Calculated properties

- Na$_2$Ga$_2$SiS$_6$ (Fdd2): r2SCAN+rVV10 density 2.73 g/cm³, cohesive energy 3.90 eV/atom; vs measured: density = 2.662 g/cm³ (orthorhombic, calculated from X-ray cell)
- MnRh$_2$TeSe$_3$ (R$\bar{3}$m): r2SCAN+rVV10 density 6.90 g/cm³, energy above competing phases 58 meV/atom, cohesive energy 4.24 eV/atom
- CoMo3N4 (P-3m1), no spin: GGA-PBE density 8.71 g/cm³, cohesive energy 5.89 eV/atom, states at Fermi level 0.62 per eV per atom
- Sc$_2$BCl (R$\bar{3}$m): r2SCAN+rVV10 density 3.26 g/cm³, cohesive energy 5.18 eV/atom, states at Fermi level 0.146 per eV per atom
- SrAs$_2$O$_6$ (P6$_3$/mcm): r2SCAN meta-GGA density 4.94 g/cm³, energy above competing phases -94 meV/atom, cohesive energy 4.67 eV/atom
- Y3BeI3 (P-31m): r2SCAN meta-GGA density 4.54 g/cm³, cohesive energy 3.74 eV/atom, states at Fermi level 0.56 per eV per atom
- KBCl$_4$ (P6$_3$): GGA-PBE density 1.70 g/cm³, energy above competing phases -21 meV/atom, cohesive energy 3.50 eV/atom
- chromium iron cobalt boride (CrFeCoB$_4$) (Imm2): GGA-PBE density 6.48 g/cm³, cohesive energy 5.99 eV/atom, states at Fermi level 0.35 per eV per atom